DFT results

When unstrained Li3Sb (β, Fm-3m) is measured, the band gap is 1.25 eV. At the evGW0@PBEsol level, cubic Li<sub>3</sub>Sb (+3% equibiaxial strain in (001)) shows a computed energy band gap of 1.14 eV.

According to TASK, HfTaNb [P3m1, #156] has a computed energy band gap of 0.00 eV.

At the HISS level, RuRh<sub>3</sub>Al<sub>4</sub> [P4/mmm, #123] shows a computed energy band gap of 0.00 eV.

Experiment gives unstrained MoTe2 (2H) a band gap of 1.0 eV (indirect). At the RS-DDH level, MoTe<sub>2</sub> [P-6m2, #187] (+3% equibiaxial strain in (0001)) shows a computed energy band gap of 1.03 eV.

According to HSE06, Al<sub>2</sub>SbBi [P-4m2, #115] has a computed energy band gap of 1.22 eV.

At the HSE06 level, HfTiNS [P-3m1, #164] shows a computed energy band gap of 0.00 eV.

According to HSE06, ordered Mg<sub>0.8</sub>Zn<sub>0.2</sub>S [I-4m2, #119] (constrained to the Mg<sub>4</sub>ZnSe<sub>5</sub> lattice) has a computed energy band gap of 3.47 eV.

According to HSE06, Sc<sub>2</sub>OSeF<sub>2</sub> [R-3m, #166] (constrained to the Lu<sub>2</sub>OSeF<sub>2</sub> lattice) has a computed energy band gap of 2.36 eV.

According to HSE06, ZrNbAl<sub>3</sub>Ga [R3m, #160] has a computed energy band gap of 0.00 eV.

According to HSE06+D3(BJ), HfSeTe [P3m1, #156] has a computed energy band gap of 0.00 eV.

Measurements on PbSnS2 (Pnma) find an optical gap of 1.05 eV. According to r2SCAN+rVV10, PbSnS<sub>2</sub> [P6<sub>3</sub>mc, #186] has a computed energy band gap of 0.80 eV.

At the HSE06 level, RbLiMgSe<sub>2</sub> [I-4m2, #119] shows a computed energy band gap of 3.47 eV.

Measurements on MgZn2 (phase not stated) find a band gap of 0 eV (metallic, no gap). According to r2SCAN, C15 MgZn<sub>2</sub> has a computed energy band gap of 0.00 eV.

According to HISS, Cs<sub>2</sub>NaCdF<sub>6</sub> [Fm-3m, #225] has a computed energy band gap of 0.00 eV.

At the HSE12s level, La<sub>2</sub>PtPdP<sub>2</sub> [P-6m2, #187] shows a computed energy band gap of 0.00 eV.

At the HSE06 level, Au<sub>2</sub>ZnSiS<sub>4</sub> [Pmn2<sub>1</sub>, #31] (-3.6% equibiaxial strain in (001)) shows a computed energy band gap of 2.31 eV.